When Ti$_{2}$SnN [No. 194] is calculated with r²SCAN, the ρ$_{ab}$ (phonon-limited, 300 K) is 21.36 μΩ cm, the phonon contribution to the c-axis resistivity at 300 K is 67.56 μΩ cm, the λ is 0.584 and the electronic mean free path ℓ at 300 K is 4.202 nm.
We ran r²SCAN on KGaGeS$_{4}$ [No. 82] and found that its cell volume per atom is 25.9 Å^3/atom.
We ran r²SCAN on In3Al2Sb5 [I-4m2] and found that its cell volume per atom is 32.8 Å^3/atom.
When GeTi$_{2}$SiSb$_{2}$ [No. 115] is calculated with r2SCAN+D3(BJ), the ΔH$_{f}$ is -0.51 eV atom⁻¹.
We ran HSE06 on BaCa2Y [P4/mmm] and found that its ΔH$_{f}$ is 0.12 eV atom⁻¹.
We ran r2SCAN+D4 on Mg$_{5}$TeSe$_{4}$ [No. 71] and found that its calculated E$_{g}$^dir is 1.534 eV.
We ran MS1 on NbRhNi$_{4}$ [No. 216] and found that its N(E) within ~0.4 eV of E$_{F}$ is 0.972 states/eV per atom.
When LaCu$_{2}$In$_{3}$ [No. 191] is calculated with optB86b-vdW, the N(E) within ~0.2 eV of E$_{F}$ is 0.396 states/eV per atom.